DFT results

Within r²SCAN+rVV10, the band of the bend of OH bonded to Si (the 2nd highest in wavenumber of 3 such; one mode per cell) at the reacting site before the step Mg-O-H* + HfCl4 → Mg-O-HfCl3* + HCl (earlier: MgCp2 binds at O-H and loses Cp as CpH, then H2O replaces the grafted group's Cp with OH, releasing CpH) on α-cristobalite SiO<sub>2</sub>(101) with a single-silanol density of 4.9 nm⁻² (1.6 nm² surface cell) (remark: other bonds also changed, which the equation doesn't show) is found to have a contribution of the assigned motion to the band of 78 %.